monoclinic H2Pb2SOI2 (space group #8) by r2SCAN -> calculated E_gap 2.19 eV